DFT results

| crystal | symmetry | case | theory | remark | result |
|---|---|---|---|---|---|
| monoclinic ZrO2 | P21/c | Al on Zr's site next to La on Zr's site | HSE | the host may rearrange around Al_Zr–La_Zr(0) | net spin moment (charge 0) 0 μB |
| α-Al2O3 | #167 | Al vacancy defect (Vac_Al) | HSE | v_Al(+2) can rearrange into a lower defect; the host may rearrange around v_Al(+2); v_Al can rearrange into a lower defect | net spin moment (charge +2) 3 μB |
| diamond-cubic Ge | Fd-3m | P on Ge's site next to Si on Ge's site | HSE | - | net spin moment (charge +1) 0 μB |
| alpha-quartz SiO2 | #154 | pair made of a Na interstitial defect and substitutional Al on the Si site (Na_i–Al_Si) | HSE | the host may rearrange around Al_Si–Na_i(-2); some electrons of Al_Si–Na_i(-2) may be the host's own | net spin moment (charge -2) 0 μB |
| monoclinic HfZrO4 | #7 | pair made of substitutional Si on the Hf site and substitutional F on the O site (Si_Hf–F_O), modeled as an ordered alloy | HSE | - | net spin moment (charge +1) 0 μB; net spin moment (charge -1) 0 μB |
| monoclinic HfO2 | #14 | pair made of substitutional La on the Hf site and substitutional Al on the Hf site (La_Hf–Al_Hf) | HSE | the host may rearrange around Al_Hf–La_Hf(+1); a lower state of Al_Hf–La_Hf(+1) may be missing | net spin moment (charge +1) 1 μB |
| ZB GaAs | - | pair made of substitutional S on the As site and substitutional S on the As site (S_As–S_As) | HSE | - | net spin moment (charge +2) 0 μB |
| wurtzite GaN | - | pair made of substitutional Si on the Ga site and substitutional Mn on the Ga site (Si_Ga–Mn_Ga) | HSE | - | net spin moment (charge +2) 3 μB; net spin moment (charge +1) 4 μB; net spin moment (charge 0) 5 μB |
| 4H-SiC | - | N interstitial defect (N_i) | HSE | N_i can rearrange into a lower defect | net spin moment (charge +2) 1 μB; net spin moment (charge +1) 0 μB; net spin moment (charge 0) 1 μB; net spin moment (charge -1) 0 μB |
| β-Ga2O3 | - | pair made of substitutional Zr on the Ga site and substitutional Ge on the Ga site (Zr_Ga–Ge_Ga) | HSE | - | net spin moment (charge +2) 0 μB |
| InGaZnO4 | P2/m | Sn on In's site next to a vacancy of In, an ordered alloy | HSE | Sn_In–v_In(+2) can rearrange into a lower defect; the host may rearrange around Sn_In–v_In(+2); a lower state of Sn_In–v_In(+2) may be missing | net spin moment (charge +2) 2 μB |
| wurtzite ZnO | #186 | pair made of substitutional Si on the Zn site and substitutional Na on the Zn site (Si_Zn–Na_Zn) | HSE | - | net spin moment (charge +1) 0 μB |
| 2H-AlN | - | pair made of a N interstitial and a N interstitial (N_i–N_i) | HSE | the host may rearrange around N_i–N_i(-4); N_i–N_i(-4) may not be converged | net spin moment (charge -4) 0 μB |
| ZnTe | F-43m | Al on Zn's site next to Cl on Te's site | HSE | Al_Zn–Cl_Te(-2) can rearrange into a lower defect; the host may rearrange around Al_Zn–Cl_Te(-2); Al_Zn–Cl_Te can rearrange into a lower defect | net spin moment (charge -2) 0 μB |
| diamond cubic Si | - | pair made of Sb at a substitutional site and B at a substitutional site (Sb_Si–B_Si) | HSE | - | net spin moment (charge 0) 0 μB |
| zinc-blende CdTe | #216 | pair made of a H interstitial defect and substitutional Ga on the Cd site (H_i–Ga_Cd) | HSE | - | net spin moment (charge +2) 0 μB; net spin moment (charge 0) 0 μB |